{"formula": "arsenic vacancy near the HfO2/GaAs(110) interface", "case": "7.1 Å into the GaAs from interface 1, the upper (110) face of GaAs against HfO2, at a site bonded to 4 Ga", "xc": "HSE06 hybrid DFT", "remark": "one site in one model; a metastable level; this method missed its lab check", "+1/0 trap level above the valence band edge of amorphous HfO2 [eV]": 4.14, "separation between the amorphous HfO2 conduction-band edge and the +1/0 trap level, E_C − E_t [eV]": 1.41, "E(0/-1) − E_V, with E_V of GaAs [eV]": 0.54, "conduction band minimum of GaAs minus the (0/-1) charge transition level [eV]": 0.71, "0/-1 trap level above the valence band edge of amorphous HfO2 [eV]": 3.94, "separation between the amorphous HfO2 conduction-band edge and the 0/-1 trap level, E_C − E_t [eV]": 1.62}
{"formula": "amorphous oxide with a metal composition of In:Ga:Zn = 10:1:1", "case": "In atom (with a share of the trapped electrons; neighbours O at 2.17, 2.30, 2.33 and 2.58 Å; nearest metal In at 3.02 Å; 1.56 Å from the defect) at an O vacancy holding one H (charge -1; as H on metal; the missing O was bonded to 2 In and 1 Ga; nearest metals In at 1.6 Å, In at 2.1 Å, Ga at 2.4 Å, Zn at 3.6 Å and In at 3.9 Å)", "xc": "r2SCAN meta-GGA", "remark": "such values missed their lab check, which had only other elements; a learned potential made the glass; it may ionize in a larger cell; metals trap two of the electrons, and in HSE06 such forms are almost never as stable as charge +1; the sign means little, as η is near 1", "¹¹⁵In quadrupole coupling C_Q (eQV_zz/h) [MHz]": 214, "quadrupole asymmetry parameter η": 0.99}
{"formula": "a-Ga2O3", "case": "H atom (neighbours Ga at 1.55 Å (which has 4 O); nearest O at 2.52 and 2.56 Å) at an O vacancy with one H 3.0 Å away (charge 0; as H on metal; the missing O was bonded to 3 Ga; the metals nearest to the vacant site are Ga at 1.2 Å, Ga at 1.8 Å, Ga at 2.5 Å, Ga at 3.1 Å and Ga at 3.2 Å)", "xc": "r2SCAN meta-GGA", "remark": "not checked against measurements; a learned potential made the glass; this form is never the stable one in HSE06", "isotropic hyperfine coupling a_iso(¹H) [MHz]": 19.1, "¹H hyperfine interaction along the principal axis of weakest coupling [MHz]": 16.8, "A_mid(¹H) (hyperfine principal value of intermediate magnitude) [MHz]": 18.1, "¹H hyperfine coupling tensor principal component (largest in magnitude) [MHz]": 22.3}
{"formula": "bare Ta(110) surface", "case": "ordered monolayer of the carboxylic acid C8H8O2 (R-COOH → RCOO* + ½ H2, R = benzyl)", "xc": "BEEF-vdW on rev-vdW-DF2 geometries", "remark": "this kind of calculation missed its lab check; at one density or more, a carboxylate has bent over, and binds through its carbon too", "energetically most favorable coverage on a per-molecule basis (out of 3.72, 4.35 and 5.21) [molecules/nm²]": 3.72}
{"formula": "wurtzite AlN with Y on 8.33% of the cation sites", "case": "(0001) film at +2% biaxial strain, one quasi-random Al44Y4N48 cell, uniform polarization reversal through the layered hexagonal structure", "xc": "HSE06 on r2SCAN+rVV10 geometries", "calculated band gap E_g (at the transition state) [eV]": 3.85}
{"formula": "MgZnO2 (Pmc21) with Sb replacing 6.25% of the Mg atoms, i.e. 1.3×10²¹ Sb atoms per cm³", "case": "ordered alloy, periodic array of neutral dopants, at the undoped r2SCAN lattice, site symmetry m, no spin-orbit coupling", "xc": "TASK on r2SCAN geometries", "remark": "not checked against measurements; another form is close in energy, and other methods may prefer it", "E_F relative to the CB edge (undoped host, equal number of excess electrons, jellium countercharge) [eV]": 1.032}
{"formula": "otherwise H-passivated Si(001)-2×1 surface with rebonded SB steps", "case": "reaction BCl3(g) → BCl2* + Cl* (dissociative adsorption) at the two atoms of the upper terrace's last dimer (bare Si and bare Si), 4.73 nm² cell", "xc": "transition-state theory on r2SCAN+rVV10", "remark": "this method missed its lab check on barriers; a bare dimer is flat rather than buckled in some state; a barrierless path may exist", "log10 of the gas-surface reaction rate in s⁻¹ per free site at a reactant gas pressure of 1 Torr and 400 °C": 3.9, "log10 of the gas-surface reaction rate in s⁻¹ per free site at a reactant gas pressure of 1 Torr and 600 °C": 3.6, "log10 of the gas-surface reaction rate in s⁻¹ per free site at a reactant gas pressure of 1 Torr and 800 °C": 3.5, "log10 of the gas-surface reaction rate in s⁻¹ per free site at a reactant gas pressure of 1 Torr and 1000 °C": 3.4}
{"formula": "reaction Rh(cod)(Cp)* → Rh(cyclo[CCH2CH2CHCHCH2CH2CH])(Cp)* + H* on Rh(211) precovered with 11.2 H per nm²", "case": "1.78 nm² cell, cod: 1,5-cyclooctadiene", "xc": "optB88-vdW//rev-vdW-DF2", "remark": "the same calculation in rev-vdW-DF2 missed its lab check on clean surfaces' barriers; an adsorbate's ring lies on the surface, and has nearly left its metal; the barrier may be too high, as the path starts above the reactants' lowest state", "E_a from the adsorbed reactant [eV]": 1.35}